Calculated properties

PBE0-D3(BJ) gives the gas-phase reaction ScPh3 → ScPh2 + Ph a Sc-C distance to the leaving ligand in the reactant of 2.191 Å, a total Wiberg-Mayer bond order to the leaving ligand of 0.72, a relaxed force constant of the bond that breaks of 161 N/m, a Bader charge on the leaving ligand in the reactant of -0.65 e and an electronic dissociation energy to unrelaxed fragments of 366 kJ/mol. PBE0-D3(BJ) gives the gas-phase reaction ScCp2(vinyl) → ScCp2 + vinyl a Sc-C distance to the leaving ligand in the reactant of 2.221 Å, a total Wiberg-Mayer bond order to the leaving ligand of 0.70, a relaxed force constant of the bond that breaks of 151 N/m, a Bader charge on the leaving ligand in the reactant of -0.66 e and an electronic dissociation energy to unrelaxed fragments of 351 kJ/mol. PBE0-D3(BJ) gives the gas-phase reaction Sc(tBu)Cl2 → ScCl2 + tBu a Sc-C distance to the leaving ligand in the reactant of 2.123 Å, a total Wiberg-Mayer bond order to the leaving ligand of 0.76, a relaxed force constant of the bond that breaks of 191 N/m, a Bader charge on the leaving ligand in the reactant of -0.46 e and an electronic dissociation energy to unrelaxed fragments of 277 kJ/mol.